Computed values

## hexagonal Bi$_2$Si$_3$O$_9$ in P6$_3$/m, at 4 GPa
HSE06 results
calculated E$_g$ (direct): 4.963 eV

## chalcopyrite cadmium tin arsenide in I$\bar{4}$2d, (001) plane strained biaxially by -1.5%
sX-LDA results
calculated E$_g$ (direct): 0.250 eV
E$_{strained}$ − E$_{unstrained}$: 3.054 meV/atom
average in-plane stress (tensile positive): -1.171 GPa
experiment: unstrained CdSnAs2 (chalcopyrite, I-42d): band gap 0.26 eV

## tetragonal Mo$_6$AlSi in P4/mmm, lattice parameters set to Fe$_6$AlSi values
r²SCAN results
average distance from each atom to its closest neighbor: 2.547 Å
avg. NN distance at the Mo site (12 neighbors): 2.555 Å

## orthorhombic SrIrCo in Imma
LDA results
DOS within ~0.2 eV of E$_F$: 1.396 states/eV per atom
DOS spin polarization near E$_F$: -66.39 %
largest local spin magnetic moment μ$_{spin}$: 1.388 Bohr magnetons

## monoclinic ordered Hf$_{0.25}$Ti$_{0.75}$Al$_2$ in Cm
PBEsol results
DOS within ~0.4 eV of E$_F$: 0.456 states/eV per atom

## monoclinic SnPb$_7$Se$_4$Te$_4$ in Pm, biaxially strained by -2.4% in the (010) plane, cell otherwise fixed
rev-vdW-DF2 results
E$_{strained}$ − E$_{unstrained}$: 12.99 meV/atom
average in-plane stress (tensile positive): -2.888 GPa

## cubic Zn$_6$NPBi$_2$ in Fm$\bar{3}$m
PET-OMat-S (machine-learned potential) results
heat of formation: 0.26 eV/atom

## tetragonal Pd$_7$Al in I4/mmm, (001) plane strained biaxially by -1.6%
PBEsol results
average volume per atom: 14.2 Å³ per atom

## Lu4P3Bi in Pm-3m
MACE-MPA-0 (machine-learned potential) results
Hill shear modulus: 57.07 GPa
VRH Young's modulus: 139.5 GPa
elastic modulus C$_{11}$: 207.9 GPa
elastic modulus C$_{12}$: 21.54 GPa
elastic modulus C$_{44}$: 40.65 GPa
Poisson's ratio (Voigt–Reuss–Hill average): 0.222

## orthorhombic strontium hafnium selenide (SrHfSe$_3$) in Amm2
WC results
remark: doubtful: the gap is so narrow that the bands may be inverted
electron effective mass m*: 0.38 m0

## Ru2Sb3 in R-3c, on the lattice of Fe2Sb3
PBEsol results
DOS within ~0.2 eV of E$_F$: 0.562 states/eV per atom

## tetragonal Al$_2$GeS in I$\bar{4}$2d, at 6 GPa
r²SCAN results
strong-absorption edge at α = 10 × 10⁴ cm⁻¹: 2.560 eV
589 nm reflectivity: 31.99 %
refractive index n (λ = 589 nm): 3.600
imaginary refractive index (589 nm): 0.119
refractive index n (λ = 193 nm): 1.541
imaginary refractive index (193 nm): 2.266

## Al4NBi3 in Amm2, at 4 GPa
PET-OMat-S (machine-learned potential) results
average volume per atom: 21.3 Å³ per atom

## trigonal Hg$_2$Zn$_2$SeTe$_3$ in P3m1
r²SCAN results
remark: doubtful: the gap is so narrow that the bands may be crossed or inverted
calculated E$_g$ (direct): 0.021 eV

## tetragonal CuHfN$_2$ in I4$_1$/amd
TM results
DOS within ~0.2 eV of E$_F$: 0.349 states/eV per atom

## tetragonal Ir$_3$Pt$_5$ in P4/mmm
r2SCAN-L results
average volume per atom: 15.3 Å³ per atom